Simulation summary

Pb2K2S3 (I2_13, cubic)
functional: r2SCAN+rVV10
calculated least direct gap: 1.92 eV
calculated band gap with spin-orbit coupling: 1.20 eV

NbTaRb2O6 (Fm-3m, cubic)
functional: HSE06
calculated least direct gap: 3.05 eV
calculated band gap with spin-orbit coupling: 2.97 eV
calculated least direct gap with spin-orbit coupling: 2.97 eV

Mg2ZnS3 (Cc)
functional: HSE06
calculated least direct gap: 4.10 eV
calculated band gap with spin-orbit coupling: 4.08 eV

ZnHo2BaO5 (Pnma, orthorhombic)
functional: HSE06
remark: 4f levels left out
calculated least direct gap: 4.68 eV

KHg(CN)2Cl·H2O (Pnma)
functional: HSE06
calculated least direct gap: 4.34 eV
calculated band gap with spin-orbit coupling: 4.07 eV
calculated least direct gap with spin-orbit coupling: 4.22 eV

C9H10N2S (P-1, triclinic)
functional: HSE06
calculated least direct gap: 3.54 eV
calculated band gap with spin-orbit coupling: 3.50 eV

BaLaAuTe2Se (Cmcm)
functional: HSE06
calculated least direct gap: 1.73 eV
calculated band gap with spin-orbit coupling: 1.33 eV
calculated least direct gap with spin-orbit coupling: 1.57 eV

Be6SrON4 (C2/c, monoclinic)
functional: HSE06
calculated least direct gap: 4.61 eV
calculated band gap with spin-orbit coupling: 4.51 eV

PdNiY2O6 (P2_1/c, monoclinic)
functional: HSE06
calculated least direct gap: 3.04 eV

NpNiCaO6 (C2/c, monoclinic)
functional: HSE06
calculated least direct gap: 2.46 eV
calculated band gap with spin-orbit coupling: 2.19 eV

GaLi3Cs2Se4 (Ibam, orthorhombic)
functional: r2SCAN+rVV10
calculated least direct gap: 3.29 eV

RuNaO3 (R-3, rhombohedral)
functional: HSE06
calculated least direct gap: 2.34 eV

VRbCs2F6 (R-3m, rhombohedral)
functional: HSE06
calculated least direct gap: 3.73 eV

Fe2YI8 (C2/m, monoclinic)
functional: r2SCAN+U+rVV10
calculated least direct gap: 0.43 eV
calculated band gap with spin-orbit coupling: 0.33 eV

InFe2O4 (C2/m, monoclinic)
functional: HSE06
calculated least direct gap: 0.91 eV

CrLa2BaO5 (Immm, orthorhombic)
functional: HSE06
calculated least direct gap: 1.28 eV